DFT results

At the HSE06 level, ordered Rb0.5K0.5NaSe (P4mm) (remark: doubtful) shows a directional harmonic mean hole mass ⟨1/m_h*⟩⁻¹ of 1.257 m0.
At the r2SCAN level, BeCd2MgSSe3 (Pm) shows a directional harmonic mean hole mass ⟨1/m_h*⟩⁻¹ of 0.405 m0.
At the PBEsol+D3 level, BiCsKRb (F-43m) (remark: doubtful) shows a directional harmonic mean hole mass ⟨1/m_h*⟩⁻¹ of 0.645 m0.
At the r2SCAN+D3(BJ) level, CuNa5O4 (C2/m) (remark: doubtful) shows a directional harmonic mean hole mass ⟨1/m_h*⟩⁻¹ of 7.730 m0.
At the TASK level, KLiO (P4/nmm) (remark: doubtful) shows a directional harmonic mean hole mass ⟨1/m_h*⟩⁻¹ of 2.418 m0.
At the r2SCAN level, ordered NaBr0.2I0.8 (I4/mmm) shows a directional harmonic mean hole mass ⟨1/m_h*⟩⁻¹ of 1.029 m0.
According to TASK, BKO4Ti (I-4) (remark: doubtful) has a directional harmonic mean hole mass ⟨1/m_h*⟩⁻¹ of 2.237 m0.
According to LDA, CsLuSeTe (R3m) has a directional harmonic mean hole mass ⟨1/m_h*⟩⁻¹ of 0.413 m0.
At the HSE06+D3(BJ) level, Cl2Mg2S (P-3m1) (remark: doubtful) shows a directional harmonic mean hole mass ⟨1/m_h*⟩⁻¹ of 0.634 m0.
According to LAK, AsBr2ISr3 (P4/mmm) has a directional harmonic mean hole mass ⟨1/m_h*⟩⁻¹ of 0.462 m0.
At the PBEsol level, AgCaInSe3 (Cm) (remark: doubtful) shows a directional harmonic mean hole mass ⟨1/m_h*⟩⁻¹ of 0.705 m0.
At the PBEsol level, hexagonal Li3P (P63/mmc) shows a directional harmonic mean hole mass ⟨1/m_h*⟩⁻¹ of 0.654 m0, a G_VRH of 35.92 GPa, an E_VRH of 83.69 GPa, an elastic stiffness coefficient c11 of 103.6 GPa and an elastic stiffness coefficient c12 of 22.58 GPa.
At the HLE17 level, CaO4PbRb2 (P2/m) shows a directional harmonic mean hole mass ⟨1/m_h*⟩⁻¹ of 1.817 m0.
At the HSE06 level, LaS3Se2TeTl3Y2 (Cm) shows a directional harmonic mean hole mass ⟨1/m_h*⟩⁻¹ of 0.372 m0 and an excess enthalpy over a mechanical mixture of Cm La3Tl3S3TeSe2 and Cm Y3Tl3S3TeSe2 of 5.653 meV per atom.
According to PBEsol, Br2Cl4HfRb2 (I4/m) (remark: doubtful) has a directional harmonic mean hole mass ⟨1/m_h*⟩⁻¹ of 1.857 m0.
According to LDA, Al3As2Sb (P3m1) has a directional harmonic mean hole mass ⟨1/m_h*⟩⁻¹ of 0.232 m0, a G_VRH of 36.58 GPa, an E_VRH of 92.99 GPa, an elastic stiffness coefficient c11 of 122.6 GPa and an elastic stiffness coefficient c12 of 42.49 GPa.
According to mBJ, LiRbSe2Zn (I-4m2) (remark: doubtful) has a directional harmonic mean hole mass ⟨1/m_h*⟩⁻¹ of 0.938 m0.
According to PBEsol, B2Ba3Hf3O12 (P-62m) (remark: doubtful) has a directional harmonic mean hole mass ⟨1/m_h*⟩⁻¹ of 2.653 m0.
At the r2SCAN level, Cd4MgO7Zn2 (Imm2) shows a directional harmonic mean hole mass ⟨1/m_h*⟩⁻¹ of 0.413 m0, a frequency of the highest optical mode at Γ in the computed cell of 560.3 cm-1 and an excess enthalpy over a mechanical mixture of Imm2 MgZn6O7 and Imm2 MgCd6O7 of 9.626 meV per atom.
At the PBEsol level, ordered In0.25Al0.5Ga0.25Sb (I-4) shows a directional harmonic mean hole mass ⟨1/m_h*⟩⁻¹ of 0.100 m0, a G_VRH of 27.17 GPa, an E_VRH of 69.08 GPa, a frequency of the highest optical mode at Γ in the computed cell of 317.6 cm-1, an excess enthalpy over a mechanical mixture of I-42m InAl3Sb4 and I-42m InGa3Sb4 of 2.711 meV per atom and a Poisson's ratio (Hill) of 0.271.
At the vdW-DF3-opt1 level, Al2As2GaIn3P4 (Cm) shows a directional harmonic mean hole mass ⟨1/m_h*⟩⁻¹ of 0.148 m0.
At the optB86b-vdW level, ordered CaTe0.2Se0.8 (Immm) shows a directional harmonic mean hole mass ⟨1/m_h*⟩⁻¹ of 0.411 m0.
According to SCAN+rVV10, Li2MgCl4 (Cmmm) has a directional harmonic mean hole mass ⟨1/m_h*⟩⁻¹ of 1.321 m0.
At the TASK level, AsInO4 (Cmmm) shows a directional harmonic mean hole mass ⟨1/m_h*⟩⁻¹ of 1.551 m0.
According to HLE17, Br2CdGe2O2 (C2/m) has a directional harmonic mean hole mass ⟨1/m_h*⟩⁻¹ of 1.866 m0.
At the r2SCAN+D3(BJ) level, ordered GaBr2I0.5Cl0.5 (Cm) (remark: doubtful) shows a directional harmonic mean hole mass ⟨1/m_h*⟩⁻¹ of 1.390 m0.
At the PBEsol level, BCu2InSe4 (I-4) shows a directional harmonic mean hole mass ⟨1/m_h*⟩⁻¹ of 0.190 m0, a G_VRH of 31.14 GPa, an E_VRH of 82.41 GPa, a frequency of the highest optical mode at Γ in the computed cell of 528.5 cm-1, an excess enthalpy over a mechanical mixture of I-42d CuInSe2 and I-42d CuBSe2 of 27.31 meV per atom and a Poisson's ratio (Hill) of 0.323.
According to r2SCAN+D3(BJ)-ATM, AlAsNa3P (C2/m) (remark: doubtful) has a directional harmonic mean hole mass ⟨1/m_h*⟩⁻¹ of 1.586 m0.
At the AM05 level, Al2NP (Pmn21) (remark: doubtful: the gap is so narrow that the bands may be inverted) shows a directional harmonic mean hole mass ⟨1/m_h*⟩⁻¹ of 0.344 m0.
According to PBEsol, ordered In0.6Ga0.4P0.4As0.6 (C2) (remark: doubtful: the gap is so narrow that the bands may be inverted) has a directional harmonic mean hole mass ⟨1/m_h*⟩⁻¹ of 0.061 m0.
According to PBEsol, ordered NaMgP0.5As0.5 (P4mm) (remark: doubtful) has a directional harmonic mean hole mass ⟨1/m_h*⟩⁻¹ of 0.319 m0.
According to PBEsol, ordered GaP0.25As0.5Sb0.25 (Pmm2) (remark: doubtful: the gap is so narrow that the bands may be inverted) has a directional harmonic mean hole mass ⟨1/m_h*⟩⁻¹ of 0.056 m0.